DFT results

Compound	Symmetry	Case	Functional	Remark	Result
Mn2Fe2Ni3	R3m	Re_Mn defect (next to 6 Mn and 6 Ni), with 12.5% rhenium	optPBE-vdW	doubtful	electronic density of states near the Fermi level (within about 0.4 eV) 1.492 states/eV per atom; spin polarization near the Fermi level -13.60 %; net spin magnetisation per cell 38.82 μ_B; highest spin magnetic moment among all atomic sites 2.575 μ_B
TaNbCAs	P-3m1	Ge substituting for As, 1 in 8	HISS	-	electronic density of states near the Fermi level (within about 0.4 eV) 0.242 states/eV per atom
Ca2Au9Sn	C2/m	Cd_Au defect (6-fold site), site fraction 1/27	optB88-vdW	doubtful: the cells may differ in a second way, such as a distortion that only some of them made, so their differences needn't come from the stated change	electronic density of states near the Fermi level (within about 0.4 eV) 0.352 states/eV per atom
Ag8In3	C2/m	-	DFT-LDA	-	electronic density of states near the Fermi level (within about 0.4 eV) 0.276 states/eV per atom